Calculated properties

| Formula | Case | Method | Average Zn–N bond length [angstrom] | Average Zn–C bond length [angstrom] | Closest intermolecular H···H contact [angstrom] | Nearest S–H distance between neighboring molecules [angstrom] | Nearest C–H distance between neighboring molecules [angstrom] |
|---|---|---|---|---|---|---|---|
| solid Zn2(C7H21N2SSi2)2(Me)2 (C7H21N2SSi2 has SMILES C[S+]([N-][Si](C)(C)C)[N-][Si](C)(C)C) | molecular crystal, space group P21/c, Z = 4 in the primitive cell | rev-vdW-DF2 | 2.041 | 1.973 | 2.16 | 2.94 | 2.84 |